{"compound": "F-adsorbed NiSi(010) (3.5 atoms/nm² on the bare surface, Pnma setting with b shortest)", "system": "1.13 nm² slab cell", "method": "r2SCAN+rVV10", "remark": "from a provisional projection; the starting surface has a lower form", "average ICOHP per intact back bond to Ni or Si prior to modification, for surface Si subsequently coordinated by 1 added F [eV]": -2.53, "avg. ICOHP of intact Si–Ni/Si–Si back bonds, after modification, surface Si with 1 added F [eV]": -2.45}